* CdIn3AsSe4 (R3m): HSEsol calculated least direct gap 1.69 eV, density 5.16 g/cm³, energy above competing phases 13 meV/atom
* Sc$_{3}$B$_{4}$O (Imm2, no. 44): phonons alone in r²SCAN, at 300 K mean free path of electrons at 300 K in r2SCAN, with any correction for spin-orbit coupling 10.0 nm, phonon-limited resistivity at 300 K 23.12 μΩ cm
* orthorhombic ZnGeN2 (Pna21), (110) surface: r²SCAN (remark: may be polar) surface energy 1.95 J/m²
* NaSrCaGeN$_{3}$ (C2/c, no. 15): r²SCAN net magnetic moment 0.00 μB per atom
* Pb2GeO6 (P42/mnm): r²SCAN formation energy -1.20 eV per atom
* silver metaniobate (Pmc2$_{1}$, no. 26): MS2 formation energy -1.88 eV per atom
* SiSF$_{8}$ (R3m, no. 160), (10$\bar{1}$4) surface: r²SCAN+rVV10 (remark: may be polar) surface energy 0.28 J/m²
* Rb$_{5}$Cu$_{5}$O$_{8}$(O$_{2}$)$_{2}$ (C2/m, no. 12), (110) surface: r²SCAN+U surface energy 0.18 J/m²
* Ti$_{3}$C$_{2}$Cl (P$\bar{3}$m1, no. 164): GGA-PBEsol shear modulus 60 GPa, Young's modulus 160 GPa
* Ta$_{2}$Nb$_{2}$C$_{3}$S$_{2}$ (R$\bar{3}$m, no. 166): r²SCAN+D4 density 8.75 g/cm³, energy above competing phases 20 meV/atom, states at Fermi level 0.14 per eV per atom
* MnFeCoNiB$_{4}$ (Pmm2, no. 25): r²SCAN formation energy -0.28 eV per atom
* ordered Zn$_{2}$Ge$_{0.5}$Si$_{0.5}$S$_{2}$ (R3m, no. 160), temperature: 300: HSE06 lattice thermal conductivity in its best direction at 300 K by the Boltzmann equation in HSE06 24.41 W/(m K), mean lattice thermal conductivity with one isotope of each element at 300 K by the Boltzmann equation in HSE06 24.95 W/(m K), share of the heat-carrying phonons' scattering that is by four-phonon collisions at 300 K by the Boltzmann equation in HSE06 12.5 %, free path beyond which half of the heat is carried at 300 K by the Boltzmann equation in HSE06 372.1 nm, lattice thermal conductivity along a at 300 K by the Boltzmann equation in HSE06 24.41 W/(m K), lattice thermal conductivity along b at 300 K by the Boltzmann equation in HSE06 24.41 W/(m K)